Simulation summary

At the a fit to the RPA's screening (on r2SCAN's bands) level, monoclinic La5AlSi2O13 (No. 6) shows an inverse range of the screening of 1.39 Å⁻¹. According to phonons alone in r2SCAN, at 300 K, tetragonal V3Mo5 (No. 123) has a mean free path of electrons at 300 K in r2SCAN, with any correction for spin-orbit coupling of 14.2 nm and a phonon-limited resistivity at 300 K in r2SCAN, with any correction for spin-orbit coupling of 5.78 μΩ cm.